Simulation summary

At the r²SCAN level, LiN<sub>3</sub>Zr<sub>2</sub> in Cmcm shows a shear modulus G of 56 GPa and an E of 146 GPa.